Computed values

monoclinic PtPd3P in C2/m
functional: r2SCAN
minimum distance between any two atoms: 2.377 Å

monoclinic ordered In0.2Al0.8P0.2As0.8 in Cm
functional: HSE06
minimum distance between any two atoms: 2.377 Å

Au9Sn in C2/m
functional: r2SCAN
minimum distance between any two atoms: 2.880 Å

NaCoNi2O6 in C2/m
functional: r2SCAN
minimum distance between any two atoms: 1.862 Å

monoclinic IrPdSi2 in P21/m
functional: PBEsol
minimum distance between any two atoms: 2.390 Å

monoclinic gadolinium niobate in P2/c
functional: PBEsol
minimum distance between any two atoms: 1.858 Å

Pd2Au8Ag in C2/m
functional: r2SCAN
minimum distance between any two atoms: 2.830 Å

monoclinic Y3Cu4Si2 in C2/m
functional: r2SCAN
minimum distance between any two atoms: 2.371 Å

monoclinic Y2Sc2AlN5 in C2/m
functional: r2SCAN
minimum distance between any two atoms: 2.151 Å

monoclinic Sr3Cr2O8 in C2
functional: r2SCAN
minimum distance between any two atoms: 1.679 Å

WP2 in C2/m
functional: r2SCAN
minimum distance between any two atoms: 2.190 Å

monoclinic strontium disulfide in C2/c
functional: HSE06
minimum distance between any two atoms: 2.109 Å

monoclinic CsCl2 in C2/m
functional: PBEsol
minimum distance between any two atoms: 2.181 Å

Ti2CuAl in P21/m
functional: r2SCAN
minimum distance between any two atoms: 2.506 Å

tetragonal CaHf2Ir2 (1 0 0) surface in I4/mmm, 6.6 Å slab
functional: r2SCAN
remark: doubtful
minimum distance between any two atoms: 2.522 Å

monoclinic Ag2V2TiS6 in C2/m
functional: r2SCAN
minimum distance between any two atoms: 2.274 Å

Bi3PS3 in P21/m
functional: PBEsol
minimum distance between any two atoms: 2.591 Å

monoclinic Pd4Cu3In2 in C2/m
functional: r2SCAN
minimum distance between any two atoms: 2.492 Å